DFT (PBEsol) gives Ag9InSnBi (Amm2) a formation enthalpy of -0.01 eV per atom.
HSE06@PBE gives CsRbZrF6 (P-3m1) (+1.5% strain applied along the [1-100] axis) a calculated energy gap of 9.50 eV.
PBE+D3(BJ) predicts that Mo2SSe2Te (P3m1) ((0001) biaxial strain, ε = +0.5%) has a calculated smallest valence-to-conduction band gap at the same k-point of 1.384 eV.
DFT (PBEsol) gives NaMgPt4 (P-6) a formation enthalpy of -0.29 eV per atom.